Simulation summary

WMoGeSi$_3$ (space group Amm2), (010) surface, 6.9 Å thick / PW91 / work function φ: 4.3 eV
Sc$_2$InN$_3$ (space group C2/m), (100) surface, 9.5 Å thick / PET-OMat-S (machine-learned potential) / γ$_{surf}$: 2.0 J/m^2
L10 NiZn, (110) surface, 11.5 Å thick / PBE / γ$_{surf}$: 1.6 J/m^2
WMoN2 (space group P-3m1), (10-10) surface, 4.9 Å film / r²SCAN+D3(BJ) / γ$_{surf}$: 2.3 J/m^2
FeCoPtNi (space group Pmm2) / PBEsol (remark: without LO-TO splitting) / top zone-centre optical mode: 251 cm⁻¹
EuPb$_3$Te$_4$ (space group Pm$\bar{3}$m) / r2SCAN / largest single-site spin moment (m$_{max}$): 6.544 Bohr magnetons
Sr2FeH6 (space group Fm-3m) / r2SCAN / a: 7.407 Å
HfSn$_2$TeSe$_5$, isolated sheet / LDA (remark: doubtful: it includes the strain energy of another functional's geometry) / mixing energy relative to isostructural HfSn$_2$Se$_6$ and HfSn$_2$Te$_6$ sheets: -1.833 meV atom⁻¹